DFT results

Within r²SCAN, of the electrons alone, at long wavelengths, Ba12Hf6Zr5TiO36 (P-3m1) is found to have a refractive index anisotropy (Δn) of 0.003 and a refractive index n of 2.124.
Within Boltzmann equation in the hybrid HSE06, Mg4SiS6 (Cc) is found to have a wave-like tunneling fraction of κL at room temperature from the Boltzmann transport equation with HSE06 of 26.35 %, a lattice thermal conductivity anisotropy κ_max/κ_min at room temperature (HSE06) of 1.2, a phonon thermal conductivity κph at room temperature in the direction of poorest heat conduction, calculated with HSE06 of 1.24 W/mK, a mode-averaged phonon linewidth normalized by frequency at room temperature with the HSE06 hybrid functional of 2.9 % and an average κL at room temperature (HSE06, BTE) of 1.35 W/mK.
Within hybrid HSE06, Reuss's bound at 300 K, beta-MnS (F4̄3m) is found to have a HSE06 bulk modulus (Reuss average) at room temperature of 58.3 GPa. When MnS (Fm-3m) is measured, the bulk modulus is 81 GPa (298 K, isothermal).
CuGe2 (Fm-3m) was studied in DFT-r2SCAN, where its mass density equals 6.84 g/cc, its decomposition energy (negative if stable) equals 203 meV/atom, its E_coh per atom equals 3.67 eV/atom and its DOS at EF equals 0.35 per eV per atom.
Within DFT-PBEsol, AlZn₄Sc₂Li (P4/mmm) is found to have an atomic volume of 15.8 Å³ per atom.
Within DFT-r2SCAN, AlVFe₂ (P4/mmm) is found to have a rigidity modulus of 152 GPa and a modulus of elasticity in tension of 360 GPa.
Within r²SCANh, of the electrons alone, at long wavelengths, TiGeWO₆ (P1) is found to have a refractive index anisotropy (Δn) of 0.228 and a refractive index n of 2.436.
Within DFT-HSE06, SiP (R3̄c) (carriers: electrons) (remark: or more) is found to have a maximum eigenvalue of the electron effective mass tensor at the HSE06 level of 50 mₑ.
Cu4Ti11S24 (P-1) (no spin) was studied in DFT-HSE06, where its atomic volume equals 19.3 Å³ per atom.
V2Mo2O11 (C2) was studied in r²SCAN+U, where its ΔHf equals -2.01 eV/atom.
Within r²SCAN+rVV10, MgAl8O12(NO3)2 (P-3) is found to have a net magnetization of 0.00 Bohr magnetons per atom.
SrBa₂Te₃ (Immm) was studied in DFT-r2SCAN, where its B0 equals 32 GPa.
Within r²SCAN+rVV10, Ag2CdBi (Pmm2) is found to have a mass density of 10.20 g/cc, a decomposition energy (negative if stable) of 126 meV/atom, an E_coh per atom of 2.47 eV/atom and a DOS at EF of 0.29 per eV per atom.
Within DD-r²SCANH with spin-orbit coupling, SiAs₄S₄ (I4̄) is found to have a calculated bandgap energy of 2.16 eV.
Within r²SCAN, averaged at 300 K, over all directions, V₄MnS₈ (F4̄3m) is found to have an avg. mh* of 2.60 mₑ.
BiPtSb (P2₁3) was studied in r²SCAN+rVV10, where its rigidity modulus equals 49 GPa and its modulus of elasticity in tension equals 128 GPa.